First-principles data

## Mg$_2$ScO$_2$(BO$_3$) (Pbam)
r2SCAN meta-GGA results
hole-polaron binding energy E$_b$: 489 meV